{"compound": "magnesia (MgO)", "method": "hybrid DFT (HSE06)", "computed band gap [eV]": 6.52, "measured": "band gap 7.8 eV (rock-salt, approximate)"}
{"compound": "Sn2GeSiO8", "space_group": "I-4, no. 82", "system": "+1.6% biaxial strain in the (110) plane", "method": "HSE06@PBE", "computed band gap [eV]": 3.23}
{"compound": "Y2InAl2N5", "space_group": "R3m, no. 160", "method": "DFT-PBEsol", "computed band gap [eV]": 0.64}
{"compound": "TaSbO5", "space_group": "Pm, no. 6", "method": "DFT-PBEsol", "computed band gap [eV]": 1.26}
{"compound": "silicon dioxide (SiO2)", "space_group": "P6_222, no. 180", "method": "PBE+D3", "computed band gap [eV]": 6.79, "measured": "SiO2 (hexagonal, P3121): band gap 8.9 eV (direct)"}
{"compound": "ordered In0.75Ga0.25Se", "space_group": "P3m1, no. 156", "system": "+1% biaxial strain in the (10-10) plane", "method": "HSE06@PBE", "computed band gap [eV]": 0.88}
{"compound": "bismuth oxyselenide (Bi2O2Se)", "space_group": "I4/mmm, no. 139", "system": "+4.5% uniaxial strain along [001]", "method": "PBE+D3(BJ)", "computed band gap [eV]": 0.48}
{"compound": "KLaHfNbO6", "space_group": "F-43m, no. 216", "method": "vdW-DF-C09", "computed band gap [eV]": 0.00}
{"compound": "CuSbCl2I2", "space_group": "P3m1, no. 156", "method": "DFT (LDA)", "computed band gap [eV]": 0.00}
{"compound": "Cu3TeS3Cl", "space_group": "R3m, no. 160", "system": "+4.5% shear strain between [1-100] and [11-20]", "method": "WC", "computed band gap [eV]": 0.52}
{"compound": "SiSn", "space_group": "Pm-3m", "method": "rSCAN", "computed band gap [eV]": 0.00}
{"compound": "HfSiC2", "space_group": "P6_3mc, no. 186", "method": "AM05", "computed band gap [eV]": 1.01}